DFT results

| Compound | Case | Functional | Remark | Initial-state term of ΔEB(Te 3d) (reference: Te on the Si site, defect charge +2) [eV] |
|---|---|---|---|---|
| silicon (Si) | substitutional S impurity adjacent to a substitutional Te impurity (S_Si–Te_Si), charge 0, atom: Te with 3 Si at 2.57 Å and 1 S at 3.21 Å, part of the defect | r²SCAN ΔSCF | such values missed their lab check, which had only other elements; one k-point can split like atoms by about 0.3 eV | -1.64 |